Computed values

orthorhombic perovskite SrZrO3 (space group No. 62), Va_O defect by the study of a defect in DD-RSH-CAM (with r²SCAN's lattice and size correction) -> anion vacancy donor level below the conduction band minimum (DD-RSH-CAM) 1.28 eV, min(ET − EV, EC − ET) for the deepest defect level in DD-RSH-CAM 2.22 eV
Ce2 Os3 Si1 (space group No. 166) by r²SCAN -> mass per unit volume 13.82 g/cm³, formation energy ΔEcp relative to the most competing phases 69 meV atom⁻¹, cohesion energy 6.57 eV atom⁻¹, total DOS at the Fermi energy 1.43 per eV per atom
Ti2RuAu2 (space group I4/mmm), (105) surface by r²SCAN -> surface energy γ 1.70 J m⁻²
As1 S2 Si1 Zr2(001) slab (space group No. 115) by r²SCAN -> surface energy γ 0.38 J m⁻²
Al4 H3 N5 (space group No. 143) by HSE06 -> calculated band-gap energy 4.86 eV
Br1 Ca2 Cu1 O2 (space group No. 166), Na_Ca defect by the study of a defect (r²SCAN, against HSE06's band edges, with one trapped carrier's self-interaction removed) -> defect formation energy for a midgap Fermi level, minimized over the allowed atomic chemical potentials 0.38 eV
Ce1 Ni3 (space group No. 71) by r²SCAN -> ΔEf -0.27 eV atom⁻¹
Cr8 O32 Pb7 Pt1 (space group No. 1) by r²SCAN -> mass per unit volume 6.00 g/cm³, formation energy ΔEcp relative to the most competing phases 38 meV atom⁻¹, cohesion energy 4.69 eV atom⁻¹
Bi2In13Se21 (space group R-3) by r²SCAN+rVV10, for its lowest face -> specific surface energy 0.12 J m⁻², Φ 4.86 eV
Y3Pa3Ge2Si9 (space group Imm2) by r²SCAN -> ΔEf -0.59 eV atom⁻¹
O3 Pb2 (space group No. 14) by r²SCAN -> incompressibility 28 GPa
Cr7Nb5O24 (space group Cmm2), (010) surface by r²SCAN -> surface energy γ 1.00 J m⁻²